Calculated properties

When P_Si at the a-Ti$_{0.50}$Si$_{0.50}$/Si contact (plane 3, site 4, 4 Si neighbours, sample 14) is calculated with r2SCAN (VASP, unrelaxed), the dopant segregation energy referenced to the bulk is -0.51 eV and the change in electron Schottky barrier height is -0.249 eV. We ran HSE06 + SOC on Ga-doped a-Co$_{0.50}$Si$_{0.50}$/Si contact sample 1 (dopant on Si site 2, layer 1, coordination: 3 Co + 4 Si) and found that its dopant segregation energy referenced to the bulk is -0.81 eV and its change in electron Schottky barrier height is 0.02 eV. When chemisorbed oxygen on two monolayers of Co on Ni(111) at -2% strain is calculated with RPA (GPAW, free layers: 2, layers: 4), the adsorption energy of oxygen at a coverage of 1/4 ML is -2.34 eV and the incremental adsorption energy of O from 1/4 to 1/2 ML coverage is -1.23 eV. We ran the mean of r2SCAN and BEEF-vdW on O/W(110) (ε = -2%) and found that its ΔE$_{ads}$(O, 1/2 → 1 ML) is -3.47 eV and its energy cost of switching the first and second atomic layers with O on the surface is 0.00 eV/atom. When the O–Hf–NH migration pathway of carbon around site 9 at the interface between Si(110) and SiO$_2$ with Hf in place of Si⁴⁺ and NH in place of O (model A, Si–O–Si angles of 129° and 177°) is calculated with PET-MAD (a learned potential), the energy change ΔE of the diffusion jump is -3.75 eV. When a (10$\bar{1}$3) grain boundary in ruthenium with oxygen replacing the host atom at the more open site is calculated with r2SCAN, the excess volume per unit area is 0.783 Å and the specific resistance AR is 0.747 fΩ m². We ran HSE06 (VASP, unrelaxed) on Ga for Si in plane 3 (site 1, with 3 Ge and 1 Si as neighbours) at a contact of amorphous Ti0.50(Si,Ge)0.50 on Si0.5Ge0.5, sample 4 and found that its dopant segregation energy referenced to the bulk is -0.77 eV and its change in electron Schottky barrier height is 0.412 eV. When the N-doped W Σ5(100) twist GB (interstitial site 2) is calculated with HSE06 (our DFT code, on a learned potential's structure, coarse mesh), the segregation energy normalized by the number of defects is -3.51 eV and the γ$_{GB}$ is 2.22 J/m². When S-doped a-Ti$_{0.50}$Si$_{0.50}$/Si contact sample 11 (dopant on Si site 3, layer 1, coordination: 6 Ti + 2 Si) is calculated with r2SCAN, the ΔV on dopant incorporation is 4.49 Å^3, the residual energy after dopant removal is 1.20 eV and the abs(ΔV) remaining after removal of the dopant is 0.14 Å^3. When Se for Ge in the film (site 6, with 7 Ti and 2 Si as neighbours) at a contact of amorphous Ti0.62(Si,Ge)0.38 on Si0.5Ge0.5, sample 4 is calculated with r2SCAN, the ΔV on dopant incorporation is -0.239 Å^3, the residual energy after dopant removal is 1e-05 eV and the abs(ΔV) remaining after removal of the dopant is 0.11 Å^3. We ran CCSD(T) (PySCF, basis: def2-TZVPD, threshold: 0.0001) on the reaction of the F$_2$Si moiety of F-capped cyclo-Si$_3$O$_3$ with HF and found that its ΔE$_r$ is -0.525 eV. We ran r2SCAN on the Σ5(310) grain boundary of Cu doped interstitially with C at site 1 and found that its segregation energy normalized by the number of defects is -0.61 eV, its γ$_{GB}$ is 0.485 J/m², its excess volume per unit area is 0.407 Å and its specific resistance AR is 0.616 fΩ m². We ran ωB97M-V (PySCF) on H$_3$C–SiH$_3$ bond insertion by GeCl$_2$ and found that its triplet energy of the inserting species relative to its singlet is 277.43 kJ/mol. We ran ωB97M-V (PySCF) on the insertion of Si(OH)2 into H3Si-OH and found that its binding energy E$_b$ of the complex is 14.53 kJ/mol, its E(TS) − E(separated reactants) for insertion is 35.91 kJ/mol and its energy of reaction is -137.48 kJ/mol. When oxygen on a monolayer of Zn on Cu on Zn(0001) is calculated with the mean of r2SCAN and BEEF-vdW (remark: the structure didn't stay intact), the adsorption energy of oxygen at a coverage of 1/4 ML is -1.88 eV, the incremental adsorption energy of O from 1/4 to 1/2 ML coverage is -1.11 eV and the energy cost of switching the first and second atomic layers with O on the surface is 0.52 eV/atom. When oxygen on Fe(110) at -1.3% strain is calculated with RPA (VASP, k points: 12, layers: 4), the adsorption energy of oxygen at a coverage of 1/4 ML is -3.11 eV.